{"formula": "a-Zn₀.₆Ga₀.₁₅Sn₀.₁₄In₀.₁₁O₁.₂₇", "xc": "r²SCAN+rVV10", "remark": "a learned potential made the glass", "mass per unit volume [g/cm³]": 5.991, "tensile modulus [GPa]": 116.785, "mean coordination of the cations": 4.768, "average bond distance [Å]": 2.018, "formation energy per atom (E_form) [eV/atom]": -1.713}
{"formula": "amorphous Nb34Te66 oxide", "xc": "r²SCAN+rVV10", "remark": "a learned potential made the glass", "mass per unit volume [g/cm³]": 5.174, "tensile modulus [GPa]": 55.396, "mean coordination of the cations": 4.601, "average bond distance [Å]": 1.967, "formation energy per atom (E_form) [eV/atom]": -1.748}